{"compound": "delafossite CoPtO2", "system": "Fuchs–Sondheimer p = 0, no grain-boundary scattering, averaged over orientations", "method": "PBEsol + a Boltzmann size-effect model", "remark": "not checked against measurements; its bulk resistivity comes from a calculation that missed its lab check; may not be converged", "thin-film resistivity at 295 K (5 nm thick) [μΩ cm]": 4510, "thin-film resistivity at 295 K (10 nm thick) [μΩ cm]": 2910, "thin-film resistivity at 295 K (20 nm thick) [μΩ cm]": 1980, "thin-film resistivity at 295 K (50 nm thick) [μΩ cm]": 1310}
{"compound": "Nb3B4", "space_group": "No. 71", "system": "Fuchs–Sondheimer p = 0, no grain-boundary scattering, averaged over orientations", "method": "PBEsol + a Boltzmann size-effect model", "remark": "not checked against measurements; its bulk resistivity comes from a calculation that missed its lab check", "thin-film resistivity at 295 K (5 nm thick) [μΩ cm]": 18.7, "thin-film resistivity at 295 K (10 nm thick) [μΩ cm]": 14.0, "thin-film resistivity at 295 K (20 nm thick) [μΩ cm]": 11.4, "thin-film resistivity at 295 K (50 nm thick) [μΩ cm]": 9.86}
{"compound": "monoclinic CoGe", "space_group": "No. 12", "system": "monocrystalline with (111) top facet, current flow along [1-10], zero surface specularity", "method": "r2SCAN + a Boltzmann size-effect model", "remark": "not checked against measurements; its bulk resistivity comes from a calculation that missed its lab check", "thin-film resistivity at 295 K (5 nm thick) [μΩ cm]": 95.0, "thin-film resistivity at 295 K (10 nm thick) [μΩ cm]": 70.5, "thin-film resistivity at 295 K (20 nm thick) [μΩ cm]": 57.5}
{"compound": "TiRuP", "space_group": "No. 189", "system": "monocrystalline with (10-11) top facet, current flow along [-12-10], zero surface specularity", "method": "RPBE + a Boltzmann size-effect model", "remark": "not checked against measurements; its bulk resistivity comes from a calculation that missed its lab check; the phonons aren't converged; the lattice has imaginary phonons at 295 K in one or more functionals; the mean free path is too short for Boltzmann transport to be reliable", "thin-film resistivity at 295 K (5 nm thick) [μΩ cm]": 834, "thin-film resistivity at 295 K (10 nm thick) [μΩ cm]": 816, "thin-film resistivity at 295 K (20 nm thick) [μΩ cm]": 808}